Computed values

HSE06 gives an N dangling bond (backed by two Si) with added H near the interface of Si3N4 on the polar faces of GaN (5.4 Å into the amorphous Si3N4 from interface 1, the Ga face, (0001), of GaN against Si3N4) (remark: one site in one model; shallow levels aren't counted; a lower structure may be missing; a form with H as a separate proton is probably lower) a stable charge across the gap of GaN of 0.00 e.